DFT results

single Ag interstitial in amorphous SiO2 containing one OH group for every six Si atoms, charge -1, Fermi level at the gap centre, ⟨lowest-energy site⟩ averaged over the simulation cells by r2SCAN+rVV10 on r2SCAN geometries (remark: not checked against measurements; the glass is a bond-switching model) => solution energy (against bulk Ag) 3.44 eV, solution energy (against a free Ag atom) 0.27 eV
NbAl3 (niobium trialuminide) in I4/mmm, vanadium replacing niobium by optB86b-vdW on r2SCAN geometries (remark: not checked against measurements) => solution energy (against bulk V and bulk Nb) 0.67 eV
Mo2C (molybdenum hemicarbide) in Pbcn, vanadium replacing molybdenum by RPBE on r2SCAN geometries (remark: not checked against measurements) => solution energy (against bulk V and bulk Mo) -0.65 eV
Nb (columbium) in Im-3m, chlorine interstitial, energetically favored site, chlorine surrounded by 6 Nb, supplied by HCl decomposition giving off H2 by PBEsol on rescaled r2SCAN geometries (remark: not checked against measurements) => solution energy (without zero-point energy) 1.77 eV, solution energy (with zero-point energy from r2SCAN) 1.79 eV
AuAl2 in Fm-3m, Cd on Al's site, rich limits set by the pure elements or spontaneous vacancies, ignoring other compounds by optB86b-vdW on r2SCAN geometries (remark: not checked against measurements) => solution energy (Au-rich, Cd from bulk Cd) 0.07 eV, solution energy (Al-rich, Cd from bulk Cd) 0.73 eV
RhSi in Pnma, Ga on Rh's site by optB86b-vdW on r2SCAN geometries (remark: not checked against measurements) => solution energy (against bulk Ga and bulk Rh) 2.24 eV
an extra Rh atom in amorphous Ta3N5, charge +1, Fermi level at mid-gap, mean over cells' lowest sites by PBEsol on r2SCAN geometries (remark: not checked against measurements; a learned potential made the glass) => solution energy (against bulk Rh) -0.40 eV, solution energy (against a free Rh atom) -7.08 eV
MoN (molybdenum mononitride) in Pnma, gallium replacing nitrogen by PBEsol on r2SCAN geometries (remark: not checked against measurements; the perfect host can distort, which makes this less sure) => solution energy (against bulk Ga and N2) 5.32 eV